First-principles data

α-cristobalite SiO2(101) with 4.9 single silanols per nm², band of the O-H stretch of weakly hydrogen-bonded OH bonded to Si (the lower in wavenumber of 2 such; one mode per cell) at the reacting site before the step O-H* + HfCp(NMe2)3 → O-Hf(NMe2)3* + CpH, 1.6 nm² cell by r2SCAN+rVV10 (remark: such values missed their lab check in r2SCAN+rVV10) => harmonic frequency 3697 cm⁻¹, harmonic wavenumber with deuterium substituted for hydrogen 2693 cm⁻¹
SiHI3 adsorbed on the Co/Si-terminated CoSi2(110) surface by detailed balance with unit sticking on rev-vdW-DF2 (remark: this method missed its lab check on binding energies; some starts fell apart, so it may be short-lived) => base-10 logarithm of the desorption rate constant in s⁻¹ at 200 °C 6.4, base-10 logarithm of the desorption rate constant in s⁻¹ at 300 °C 8.3, base-10 logarithm of the desorption rate constant in s⁻¹ at 400 °C 9.5
monoclinic ZrO2 [No. 14], V(O)-Mg(Zr) associate, charge +1, spin 1/2, on the O site with 3 Zr at a mean 2.09 Å, about C1 symmetry, nucleus: Zr with 7 O at 2.05 to 2.31 Å, 2.31 Å from the atom with the most spin by HSE06 (remark: this charge is never the stable one) => e²qQ/h (⁹¹Zr) -32.5 MHz, asymmetry of the EFG tensor 0.37, integrated spin magnetization in the atom's Voronoi volume -0.011 electrons, s-projected spin magnetization within the atom's PAW sphere -0.002 electrons, d-projected spin magnetization within the atom's PAW sphere -0.008 electrons
amorphous Ga-Zn oxide (Ga:Zn = 1:2), Zn atom (with a share of the trapped electrons; neighbours O at 2.01, 2.02, 2.10 and 2.45 Å; nearest metal Zn at 2.61 Å; 1.61 Å from the defect) at an O vacancy (charge 0; the missing O was bonded to 4 Zn; nearest metals Zn at 1.5 Å, Zn at 1.6 Å, Zn at 1.9 Å, Zn at 2.2 Å and Zn at 3.1 Å) by LAK on r2SCAN geometries (remark: such values missed their lab check; a learned potential made the glass) => C_Q(⁶⁷Zn) 27.1 MHz, asymmetry ηQ of the quadrupole coupling tensor 0.21
pristine (101) face of TiO2 in the anatase structure, ordered monolayer of the thiol C7H8S (R-SH → RS* + H*, R = benzyl, H* on a surface anion) by rev-vdW-DF2 (remark: this kind of calculation missed its lab check; at one density or more, protons moved, so the layer isn't quite the equation's product) => packing density with the lowest energy per molecule among 2.58, 3.45 and 5.17 2.58 molecules/nm²
Cu(dmap)2 adsorbed on Al-terminated θ-CuAl2(001) precovered with 21.9 Cu per nm², 1.83 nm² cell, dmap: 1-dimethylamino-2-propoxide by optB88-vdW//rev-vdW-DF2 (remark: the same calculation in rev-vdW-DF2 missed its lab check on clean surfaces; the surface itself rearranges; a bond is so stretched that an adsorbate may be little more than its pieces; the layer has a lower arrangement that the search missed; the layer is metastable; the clean surface was searched harder than the layer) => change in adsorption energy relative to the clean surface (positive = weaker binding) 0.64 eV
aqueous Hf(OH)3-OHf(OH)3 + H3PO4 reaction (Hf–O cleavage, HfO2 cluster model), no further explicit waters, etchant at 1 mol/L, a path on which the metal first binds the new group by ωB97M-V/SMD//B3LYP-D4 (remark: this method missed its lab check; includes the metal's uptake of water; the metal may hold too few waters; forms with a further bridge, which can be much lower, were left out) => electronic energy of the third intermediate relative to the separated reactants, with the bond whole and a new group other than water on the metal -127.0 kJ/mol, electronic energy of the fourth transition state relative to the separated reactants (Hf-O forms) -116.0 kJ/mol, electronic energy of the fourth intermediate relative to the separated reactants (with the bond whole and a new group other than water on the metal) -160.2 kJ/mol, ΔEel(TS5, Hf–O cleavage) vs. separated reactants -112.2 kJ/mol, product complex (PC) electronic energy relative to infinitely separated reactants -110.9 kJ/mol
reaction Al(EtCp)(CH3)2* → Al(EtCp)(CH3)* + CH3* on Al/Ru-terminated RuAl(110) by harmonic transition-state theory on RPBE//rev-vdW-DF2 (remark: an adsorbate's ring lies on the surface, and has nearly left its metal) => log10 of the forward rate coefficient in s⁻¹ at 200 °C 13.0, log10 of the forward rate coefficient in s⁻¹ at 300 °C 13.1, log10 of the forward rate coefficient in s⁻¹ at 400 °C 13.1, base-10 logarithm of the per-site reverse rate constant in s⁻¹ at 300 °C and unit coverages 10.2
reaction Ni(CH2CHCH2)(Cp)* → Ni(CH2CHCH2)* + (Cp)* on Si-terminated NiSi2(111) precovered with 5.2 CH3 per nm², cell cross-section 1.15 nm^2 by r2SCAN+rVV10//rev-vdW-DF2 (remark: the same calculation in rev-vdW-DF2 missed its lab check on clean surfaces' barriers; DFT didn't follow the whole path) => forward barrier Ea,fwd, referenced to the adsorbed reactant 0.71 eV, transition-state energy relative to the gas-phase reactant -0.20 eV
interstitially incorporated H close to where an amorphous HfO2 film meets a single layer of WSe2, z = 5.3 Å into a-HfO2 (z = 0 at interface 1), nearest bonded atoms 1 O at q = +1 and 3 Hf at q = -1 by r2SCAN+rVV10 (remark: one site in one model; one charge is only metastable; its depth differs with its charge; the same calculation in HSE06 missed its lab check) => (+1/0) charge transition level above the VBM of monolayer WSe2 2.80 eV
TaN [No. 189], cleavage fracture on (10-10) planes, ε-phase structure, with a stepped cut in a cell of 2.91 × 10.40 Å by r2SCAN (remark: not checked against measurements; r2SCAN probably overstates the clean faces' magnetism; may depend on the slab's thickness) => relaxed W_sep (two-surface total, lowest-energy r2SCAN geometry found) 6.42 J/m²
β-Si3N4(0001) surface with 6.0 OH and 6.0 NH groups per nm², Cl atom (bonded to Zr; accepting 2 H bonds from O; one of 4 alike) of intact adsorbed ZrCl4, θ = 0.67 nm⁻² by PBEsol ΔSCF on r2SCAN+rVV10 geometries (remark: its lab check passed, but had no case like this; the surface is metastable, as it has a lower form; a bond of the surface opens) => Cl 2p3/2 core ionization energy (relative to the vacuum level of the surface with no adsorbate, calibrated using one experimental peak) 204.36 eV
interstitial B at the coincidence interface of tetragonal WSi2(110) with N-terminated TiN(111), one solute atom per 0.71 nm², matched at 4:9 surface cells, rotated by 0.2°, TiN strained by 1.2% and 0.4% by r2SCAN (remark: not checked against measurements; an idealized interface, with no sites tried inside the TiN; the fracture surfaces are metastable) => E_seg^FS, interstitial solute from bulk WSi2 to the WSi2 fracture surface (negative = bound) -2.65 eV
gas-phase formation of VO(HCOO)Cl2 and HCl from VOCl3 and HCOOH by protonolysis by PW6B95-D3(BJ)//ωB97X-D3(BJ) (remark: the same calculation in ωB97M-V missed its lab check on activation energies) => enthalpy barrier at 298 K with respect to the free reactants on the singlet potential energy surface 28.7 kJ/mol
β-Ga2O3 [No. 12], Si(Ga)-Fe(Ga) associate, charge +1, spin 5/2, on the Ga site with 4 O at a mean 1.84 Å and the Ga site with 6 O at a mean 2.00 Å, about Cs symmetry, nucleus: O with 2 Ga at 1.84 Å and 1 Fe at 1.96 Å, 1.96 Å from the atom with the most spin by r2SCAN on HSE06 geometries (remark: in a test radical the isotropic part was over 25% off the all-electron value) => isotropic ¹⁷O hyperfine constant A_iso -18.7 MHz, anisotropic ¹⁷O hyperfine coupling constant b (A∥ = a + 2b) -1.91 MHz
Si2N2O [No. 36], C(N)-B(Si) associate, charge 0, atom: Si with 1 O at 1.62 Å, 2 N at 1.71 to 1.72 Å and 1 C at 1.87 Å, 1.9 Å from the defect by PBEsol ΔSCF on r2SCAN geometries (remark: such values missed their lab check; the frozen core may make Si's shifts 10 to 20% too large; less sure, as charge may have moved towards the hole) => Si 2p binding energy shift with respect to the pristine bulk -0.36 eV